## hydroxylated monoclinic ZrO2(-111), with 4.5 bridging OH per nm², reaction O-H* + SiMe2(NMe2)2 → O-SiMe2(NMe2)* + HNMe2 (SiMe2(NMe2)2 = bis(dimethylamino)dimethylsilane), 1.33 nm² cell, gas at 10 Pa
transition-state theory on r²SCAN+rVV10 results
remark: this method missed its lab check on sticking probabilities; includes a rearrangement of the surface
Arrhenius activation energy of the reaction from the adsorbed state (250 °C): 1.03 eV
log10 of the prefactor of the reaction from the adsorbed state in s⁻¹ (250 °C): 13.6
log10 of the rate constant of the reaction from the adsorbed state in s⁻¹ (250 °C): 3.6

## Ir [Fm-3m], free-standing 1.78 nm thick (111) film, 8 atomic layers, with 7.8 N atoms/nm² adsorbed in an ordered layer on the top face
r²SCAN results
remark: the adsorbed layer is unstable against desorbing as molecules
density of states at the Fermi level (per atom of the conductor): 1.02 states/(eV atom)

## amorphous Ga-Zn-O with Ga:Zn = 5:1, O atom (bonded to 3 Ga; 4.00 Å from the defect) at interstitial H (charge -1; as H on metal; nearest metals Ga at 1.6 Å, Ga at 2.4 Å, Ga at 2.9 Å, Ga at 3.0 Å and Zn at 3.1 Å)
LAK on r²SCAN geometries results
remark: such values missed their lab check; a learned potential made the glass; usually not the lowest form at this charge; the sign means little, as η is near 1
quadrupole coupling C_Q of ¹⁷O: -4.67 MHz

## gas-phase dissociative ionization e⁻ + MeSH → SMe + H⁺ + 2 e⁻, parent molecule: methanethiol
PBE0-D3(BJ)//ωB97X-D3(BJ) results
remark: not checked against measurements
thermochemical threshold energy at 0 K: 17.18 eV

## low-density a-InGaZnO4 (ρ = 5.53 g/cm³), In atom (bonded to 6 O; 3.51 Å from the defect) at an O vacancy holding one H (charge -1; as H on metal; the missing O was bonded to 2 In and 1 Zn; nearest metals In at 2.0 Å, In at 2.1 Å, Zn at 2.7 Å, Zn at 3.5 Å and In at 3.6 Å)
r²SCAN results
remark: not checked against measurements; a learned potential made the glass; it may ionize in a larger cell; metals trap two of the electrons, and in HSE06 such forms are almost never as stable as charge +1; without the cell's charged background, about 0.2 eV higher per unit of positive charge; with the core hole its sign may differ
initial-state In 1s binding-energy shift (relative to its element's mean in the defect-free film): 0.46 eV
initial-state In 1s binding-energy shift (relative to the same atom without the defect): 0.11 eV

## gas-phase dissociative electron attachment e⁻ + InF3(SMe2) → InF2(SMe2) + F⁻
PBE0-D3(BJ)//ωB97X-D3(BJ) results
remark: not checked against measurements
thermochemical threshold energy at 0 K: 1.33 eV

## amorphous In-Ga-Zn oxide (In:Ga:Zn = 1:1:2), O atom (bonded to 1 In, 1 Ga and 2 Zn; to 1 In, 1 Ga and 1 Zn without the defect; 3.84 Å from the defect) at interstitial H (charge +1; as a hydroxyl; nearest metals Zn at 2.3 Å, Zn at 2.5 Å, Ga at 2.5 Å, In at 2.9 Å and Ga at 3.0 Å)
HSE06 on r²SCAN geometries results
remark: such values missed their lab check; a learned potential made the glass
quadrupole coupling C_Q of ¹⁷O: 2.46 MHz

## Au_4 on O-terminated TiN(111), O filling every site of the next N layer
r²SCAN+rVV10 results
remark: an idealized termination; this method missed its lab check; reactions weren't searched for, so a lower one may exist
energy of a form that breaks surface bonds, relative to the lowest intact form: -0.54 eV

## amorphous In-Zn-O with In:Zn = 5:1, In atom (bonded to 5 O; to 6 O without the defect; 3.14 Å from the defect) at interstitial H (charge -1; as a hydroxyl; nearest metals In at 2.4 Å, In at 2.6 Å, In at 2.6 Å, In at 2.9 Å and In at 3.0 Å)
LAK on r²SCAN geometries results
remark: such values missed their lab check, which had only other elements; a learned potential made the glass; it may ionize in a larger cell; metals trap two of the electrons, and in HSE06 such forms are almost never as stable as charge +1; includes a lasting rearrangement of the glass
quadrupole coupling C_Q of ¹¹⁵In: 297 MHz

## gaseous HfCp(OH)3⁺, doublet, cation of: (cyclopentadienyl)trihydroxohafnium
ωB97X-D3(BJ) results
Hirshfeld charge on the Hf atom: 0.84 e
Hirshfeld charge on the cyclopentadienyl ligand: 0.61 e
Hirshfeld charge on each hydroxo ligand: -0.15 e
Hirshfeld spin population on the Hf atom: 0.04
Hirshfeld spin population on the cyclopentadienyl ligand: 0.88
lowest Hirshfeld spin population on one hydroxo ligand: 0.00

## gaseous RhOBr2⁺, triplet, cation of: dibromooxorhodium
ωB97X-D3(BJ) results
harmonic wavenumber (mode 1 of 6 in ascending order): 69 cm-1
harmonic wavenumber (mode 2 of 6 in ascending order): 74 cm-1
harmonic wavenumber (mode 3 of 6 in ascending order): 204 cm-1
harmonic wavenumber (mode 4 of 6 in ascending order): 298 cm-1
harmonic wavenumber (mode 5 of 6 in ascending order): 382 cm-1
harmonic wavenumber (mode 6 of 6 in ascending order): 1035 cm-1

## Si-Si bond cleavage in SiH2(SiH3)-SiH3 (a cluster model of silicon) by F⁻ in aqueous solution, extra explicit waters: 3, etchant: 1 M, mechanism: associative
ωB97M-V/C-PCM//B3LYP-D4 results
remark: this method missed its lab check
Gibbs energy of the reactant complex relative to the separated reactants (25 °C): 42.4 kJ/mol
Gibbs energy of the first transition state relative to the separated reactants (Si-F forms, 25 °C): 63.1 kJ/mol
Gibbs energy of the first intermediate relative to the separated reactants (adduct, 25 °C): 55.0 kJ/mol
Gibbs energy of the second intermediate relative to the separated reactants (with the bond broken and a new group on the center, 25 °C): 89.6 kJ/mol
Gibbs energy of the third transition state relative to the separated reactants (Si-O forms and H transfer, 25 °C): 89.4 kJ/mol
Gibbs energy of the product complex relative to the separated reactants (25 °C): -33.7 kJ/mol

## amorphous HfO2 with 6.7×10¹⁴ OH/cm², reaction O-H* + Hf(NMe2)4 → O-Hf(NMe2)3* + HNMe2 (Hf(NMe2)4 = tetrakis(dimethylamido)hafnium) at a full inhibitor layer of methoxytrimethylsilane (bound by SiMe3(OMe) + H* → SiC3H9* + CH4O; 2.5 per nm²), 1.19 nm² periodic slab model
rev-vdW-DF2//r²SCAN+rVV10 results
remark: not checked against measurements; a surface atom is drawn up, over an unknown barrier; one patch of a glass that a learned potential made; the top may be a constrained point on the way into the layer
transition-state energy (relative to the separated reactants): 0.90 eV
activation barrier (from the adsorbed state): 1.60 eV
shift of the transition-state energy by the inhibitor (inhibited less uninhibited surface, each at its best site): 2.57 eV

## w-AlN:Sc with Sc at 33.3% of cation sites, (0001) thin film under 0% biaxial strain, one quasirandom Al32Sc16N48 supercell
r²SCAN results
remark: the same calculation in r2SCAN+rVV10 missed its lab check
optical permittivity perpendicular to c: 4.95
optical permittivity along c: 5.19

## H segregated at the Σ5 (210)[001] symmetric tilt grain boundary in bcc W, 0.90 nm² per solute atom
RPBE results
remark: only its sign in r2SCAN was checked against measurements
Rice-Wang change in the work of separation per solute atom (negative if embrittling) (solute left where the cleavage finds it): -0.65 eV

## amorphous SiO2 with 4.1×10¹⁴ OH/cm², reaction O-H* + Ru(EtCp)2 → O-Ru(EtCp)* + EtCpH (Ru(EtCp)2 = bis(ethylcyclopentadienyl)ruthenium) at a full inhibitor layer of butanoic acid (bound by nPrCOOH + OH* → C4H7O2* + H2O; 3.4 per nm²), 1.45 nm² periodic slab model
r²SCAN+rVV10 results
remark: not checked against measurements; one patch of a glass that a learned potential made; the slab has a lower form
reaction energy (from the separated reactants to the adsorbed products): 1.83 eV
reaction energy (from the separated reactants to the separated products): 2.20 eV

## VBr3 [R-3]
optB88-vdW//rev-vdW-DF2 results
remark: open d shells are described poorly without a U; only collinear orders in a small cell were searched
net magnetic moment per formula unit: 2 μB
largest atomic moment: 1.95 μB

## amorphous WO3 with 4.1 × 10¹⁴ OH/cm² (model of W native oxide), reaction [C2H3O2]* + MoO2Cl2 → Cl* + [C2H3O2]MoO2Cl at a full inhibitor layer of acetic acid (bound by AcOH + OH* → C2H3O2* + H2O; 3.4 per nm²), less one molecule per cell,, surface cell area 1.46 nm², p = 10 Pa
transition-state theory on r²SCAN+rVV10 results
remark: not checked against measurements; from a constrained structure, not a true saddle; one patch of a glass that a learned potential made; with estimated vibrations
log10 of the prefactor of the reaction from the adsorbed state in s⁻¹ (400 °C): 13.2
log10 of the rate constant of the reaction from the adsorbed state in s⁻¹ (400 °C): -2.3

## AlMe3 adsorbed on Pt(111), with a quarter layer of O in fcc hollows (2×2), coverage 0.94 per nm², reacted: split into AlC2H6 (on O and Pt) and CH3 (on O), 1 Al-C bond opened
r²SCAN+rVV10 results
remark: not checked against measurements; counts from the monomer, though the vapour can be largely dimers; other products may be lower
reactive adsorption energy from the gas (negative if exothermic): -4.02 eV

## dimerized Si(100)-(2×1) surface saturated with one H atom per dimer atom, reaction [C4H9O3P]H* + Ru(EtCp)2 → [C4H9O3P]Ru(EtCp)* + EtCpH (Ru(EtCp)2 = bis(ethylcyclopentadienyl)ruthenium) at a full inhibitor layer of butylphosphonic acid (bound by BuPO3H2 + H* → PC4H10O3* + H2; 5.1 per nm²), less one molecule per cell,, surface cell area 1.18 nm², p = 10 Pa
transition-state theory on optB88-vdW//r²SCAN+rVV10 results
remark: not checked against measurements; a higher saddle may lie on the way; with estimated vibrations
Arrhenius activation energy of the reaction from the adsorbed state (250 °C): 3.93 eV
log10 of the rate constant of the reaction from the adsorbed state in s⁻¹ (250 °C): -26.8
log10 of the reverse rate constant in s⁻¹ (250 °C): -1.9
log10 of the reaction probability per collision (250 °C): -36.4

## Gd,Ti-codoped polar orthorhombic (Pca2_1) HfO2 with Gd on 12.5% and Ti on 6.25% of the cation sites and compensating vacancies on 3.12% of the O sites, unstressed, one Hf26Gd4Ti2O62 special quasi-random structure, single-domain, long axis labelled 1, positive 3 along the polarization relative to the fluorite parent phase
GGA-PBEsol results
remark: not checked against measurements; the polar phase is strongly distorted
piezoelectric constant e33: -0.65 C/m²
piezoelectric constant e31: -0.60 C/m²
piezoelectric constant e32: -0.56 C/m²
piezoelectric constant e15: 0.05 C/m²
piezoelectric constant e24: 0.70 C/m²

## an adatom of Pd on free-standing monolayer 2H-MoS2
rev-vdW-DF2 results
most stable charge with Fermi level in mid gap: 0.00 e

## w-Al0.67Sc0.33N:Ga with Ga at 8.33% of cation sites, (0001) film, -3% biaxial strain, Al28Sc16Ga4N48 SQS cell, homogeneous polarization switching via the h-BN-like structure
r²SCAN+rVV10 results
remark: this method missed its lab check; real films switch at far lower fields
intrinsic coercive field from the path's steepest slope (forward): 36.4 MV/cm
intrinsic coercive field from the path's steepest slope (backward): 36.7 MV/cm

## O2 on Ge(100)-(2×1) where every dimer carries one OH on one atom and one H on the other, the OH always on the same side of the row, coverage 0.78 × 10¹⁴ cm⁻², molecular state
HSE06-D3//r²SCAN+rVV10 results
remark: not checked against measurements; at best metastable, as a reacted form is lower in r2SCAN+rVV10; a bond of the surface opens
adsorption energy (negative if bound): -0.36 eV

## a 4-atom W cluster on θ-TaN(0001), with a full layer of NH in the places of the next N, lowest heaped or upright form
GGA-PBEsol results
remark: an idealized termination
shortest W-W distance within the cluster: 2.44 Å
shortest distance to a surface N atom: 2.04 Å
net Bader charge on the cluster: 2.40 e
net Hirshfeld spin moment on the cluster: 0.0 μB
adhesion energy against the free cluster frozen in this shape (positive if bound): 8.87 eV

## SiH4 adsorbed on bare TiC(100), coverage 0.82 per nm², reacted: split into SiH3 (on C and Ti) and H (on C), 1 Si-H bond opened
r²SCAN+rVV10 results
remark: this method missed its lab check; other products may be lower
reactive adsorption energy from the gas (negative if exothermic): -2.08 eV

## amorphous TiO2 with 4.1×10¹⁴ OH/cm², tricarbonyl(trimethylenemethane)ruthenium adsorbed on a full inhibitor layer of butanethiol (bound by BuSH + OH* → C4H9S* + H2O; 2.7 per nm²), less one molecule per cell,, 1.46 nm² periodic slab model
transition-state theory on rev-vdW-DF2//r²SCAN+rVV10 results
remark: not checked against measurements; one patch of a glass that a learned potential made; with estimated vibrations
log10 of the rate constant of molecular desorption in s⁻¹ (150 °C): 12.6

## amorphous In-Ga-Zn oxide (In:Ga:Zn = 2:1:2), O atom (bonded to 2 In, 1 Ga and 1 Zn; 3.44 Å from the defect) at an O vacancy holding two H (charge 0; as two H on metals; the missing O was bonded to 2 In and 2 Zn; nearest metals In at 2.2 Å, In at 2.2 Å, Zn at 2.6 Å, Zn at 3.1 Å and In at 3.7 Å)
HSE06 on r²SCAN geometries results
remark: such values missed their lab check; a learned potential made the glass
quadrupole coupling C_Q of ¹⁷O: 1.17 MHz

## the reaction SiI3OH* → SiI3* + OH* on Si-terminated tetragonal WSi2(112)
harmonic transition-state theory on optB88-vdW//rev-vdW-DF2 results
remark: the same calculation in rev-vdW-DF2 missed its lab check on barriers; a lower path, on which other bonds change too, may exist; only an estimate, as no saddle converged; further bonds break past the saddle
log10 of the forward rate constant in s⁻¹ (200 °C): 9.1
log10 of the forward rate constant in s⁻¹ (300 °C): 9.7
log10 of the forward rate constant in s⁻¹ (400 °C): 10.1
log10 of the backward rate constant in s⁻¹ (300 °C, per site at unit coverages): -2.7
log10 of the reaction probability per collision from the gas (300 °C): -1.0

## Si-N bond breaking by aqueous N(CH3)4⁺/OH⁻ etchant in the Si nitride model cluster Si(OH)3-NH2, 3 extra explicit H2O, [preassociated etchant] = 1 M, associative mechanism
LC-ωPBE-D3(BJ)/SMD//B3LYP-D4 results
remark: this method missed its lab check; ωB97M-V's Si-N barriers are far below those from measured etch rates
Gibbs energy barrier at 25 °C (largest rise from the reactants or any minimum reached first): 50.0 kJ/mol
log10 of the Eyring rate per bond in s⁻¹ (25 °C, 1 mol/L of preassociated etchant): 4.0

## pristine Rh(111) surface, reaction WCl5 → WCl4* + Cl* (dissociative adsorption), 0.99 nm² simulation cell
r²SCAN+rVV10 results
remark: not checked against measurements; r2SCAN+rVV10's magnetism here may be an artefact
adsorption energy before reaction (negative if bound): -4.58 eV
reaction energy (from the separated reactants to the product): -4.78 eV
reaction energy (from the separated reactants to the product, at the best site found): -4.99 eV

## gaseous Mo(CO)3(PH3)⁺, doublet, cation of: tricarbonyl(phosphine)molybdenum
ωB97X-D3(BJ) results
highest Hirshfeld spin population on one carbonyl ligand: 0.07
Hirshfeld spin population on the phosphine ligand: 0.04